Task: estimate the transition-state theory on rev-vdW-DF2//r2SCAN+rVV10 result for tricarbonyl(trimethylenemethane)ruthenium adsorbed on a full inhibitor layer of (dimethylamino)trimethylsilane (bound by SiMe3(NMe2) + H* → SiC3H9* + C2H7N; 2.5 per nm²), less one molecule per cell, on α-cristobalite SiO₂(101) surface with a single-silanol density of 4.9 nm⁻² (1.63 nm² cell, gas at 10 Pa) (remark: not checked against measurements; with estimated vibrations).
Answer: log10(equilibrium coverage) of the molecularly adsorbed species at 250 °C, as a fraction of sites and with reactions neglected -8.4

Q: What does transition-state theory on optB88-vdW//r2SCAN+rVV10 give for GaCl3 adsorbed on a full inhibitor layer of butanethiol (bound by BuSH → C4H9S* + ½ H2; 5.6 per nm²), less one molecule per cell, on clean TiN(100) surface (1.78 nm² cell, gas at 10 Pa) (remark: not checked against measurements; the reference layer relaxed to a lower form; with estimated vibrations)?
A: The log10(equilibrium coverage) of the molecularly adsorbed species at 250 °C, as a fraction of sites and with reactions neglected is -7.3.

Task: estimate the transition-state theory on optB88-vdW//r2SCAN+rVV10 result for TaCl5 adsorbed on a full inhibitor layer of aniline (bound by aniline → C6H6N* + ½ H2; 2.7 per nm²) on bare W(110) (1.48 nm² cell, gas at 10 Pa) (remark: not checked against measurements; with estimated vibrations).
Answer: log10(equilibrium coverage) of the molecularly adsorbed species at 400 °C, as a fraction of sites and with reactions neglected -5.6

Q: What does transition-state theory on ωB97M-V//r2SCAN+rVV10 give for tetrakis(dimethylamido)hafnium adsorbed on amino-functionalized HfO₂(001) (monoclinic phase, μ-NH₂ coverage 3.8/nm², μ-OH coverage 3.8/nm²) (1.06 nm² cell, gas at 10 Pa) (remark: not checked against measurements; crowded by its periodic images; the slab has a lower form)?
A: The log10(equilibrium coverage) of the molecularly adsorbed species at 250 °C, as a fraction of sites and with reactions neglected is -3.2.

Q: What does transition-state theory on rev-vdW-DF2//r2SCAN+rVV10 give for H2 adsorbed on amorphous MoO3 with 4.1 OH per nm² (a model of molybdenum's native oxide), carrying the product of Mo(MeCp)(CO)2(NO) → Mo(MeCp)(CO)(NO)* + CO (1.46 nm² cell, gas at 10 Pa) (remark: not checked against measurements; one patch of a glass that a learned potential made; the precursor's own reaction is doubtful)?
A: The log10(equilibrium coverage) of the molecularly adsorbed species at 250 °C, as a fraction of sites and with reactions neglected is -8.1.

Task: estimate the transition-state theory on r2SCAN+rVV10 result for Mo(CO)6 adsorbed on a full inhibitor layer of octylphosphonic acid (bound by OctPO3H2 + NH2* → PC8H18O3* + NH3; 4.3 per nm²), less one molecule per cell, on a-Si₃N₄ with 4.3 NH₂/nm² and 4.3 NH/nm² (1.16 nm² cell, gas at 10 Pa) (remark: not checked against measurements; one patch of a glass that a learned potential made; the reference layer relaxed to a lower form; the slab has a lower form; with estimated vibrations).
Answer: log10(equilibrium coverage) of the molecularly adsorbed species at 250 °C, as a fraction of sites and with reactions neglected -8.6

Task: estimate the transition-state theory on rev-vdW-DF2//r2SCAN+rVV10 result for HfCl4 adsorbed on a full inhibitor layer of FC6H4NH2 (bound by FC6H4NH2 → C6H5NF* + ½ H2; 5.4 per nm²) on bare Cu(111) (1.48 nm² cell, gas at 10 Pa) (remark: not checked against measurements; with estimated vibrations).
Answer: log10(equilibrium coverage) of the molecularly adsorbed species at 250 °C, as a fraction of sites and with reactions neglected -9.8

Task: estimate the transition-state theory on rev-vdW-DF2//r2SCAN+rVV10 result for bis(acetylacetonato)dioxomolybdenum adsorbed on bare Ru(0001) (1.57 nm² cell, gas at 10 Pa) (remark: this method missed its lab check on desorption; a bond of the adsorbed molecule is much longer than in the gas).
Answer: log10(equilibrium coverage) of the molecularly adsorbed species at 250 °C, as a fraction of sites and with reactions neglected 0.0